PET-OMAD-S (machine-learned potential) gives a neutral Pt vacancy (V_Pt) (8-fold site) in Ge5Nb4Pt5 (C2, #5) (supercell size: 28 atoms, reference: pure elements) a formation energy of 2.52 eV.
LDA gives BCNb (P-6m2, #187) (remark: doubtful: it includes the strain energy of another functional's geometry) an E_form of -0.24 eV/atom.
PBEsol0 predicts that BeZnSeTe (Pmm2) has a computed width of the largest electronic gap close to E_F of 2.847 eV and a computed HOMO-LUMO gap of 2.847 eV.
HSE12 gives the (11-20) surface of MgZnS2 (P3m1) (5.8 Å film) a computed minimum direct band gap of 4.434 eV.
r2SCAN predicts that a Cd-on-Ga substitution (Cd_Ga) in Cr4GaW (F-43m, #216) (1 out of 4) has a N(E) within ~0.4 eV of E_F of 0.582 states/eV per atom.
PBEsol gives AlCuMo2Ru4 (R-3m, #166) (remark: without LO-TO splitting) a maximum zone-center phonon frequency (no LO-TO splitting) of 346 cm^-1.
HSE06 gives the (010) face of Ga2La3Ni4 (C2/m, #12) (d_slab = 8.4 Å) (remark: doubtful: it includes the strain energy of another functional's geometry) an E_surf of 1.20 J/m^2.
HSE06 predicts that Ge2LaMgRh (I-4m2, #119) has a N(E) within ~0.2 eV of E_F of 0.295 states/eV per atom.
HSE06 predicts that RhCoZnSn (F-43m) has a N(E) within ~0.4 eV of E_F of 0.319 states/eV per atom, a spin polarisation in the vicinity of the Fermi level of -3.90 % and a maximum site-projected spin moment of 1.806 Bohr magnetons.
SOGGA predicts that Hf3ScZn8 (P3m1, #156) has a N(E) within ~0.4 eV of E_F of 0.875 states/eV per atom.
r2SCAN predicts that a neutral As vacancy (V_As) (next to 2 Nb, 3 P and 1 Ta) in As5Nb2P3Ta2 (Cm, #8) (supercell size: 36 atoms, reference: pure elements) has a formation energy of 3.02 eV.
rigid-ion Morse (force field) predicts that GeO4Ti (Cmmm, #65) has an average volume per atom of 9.9 Å^3/atom.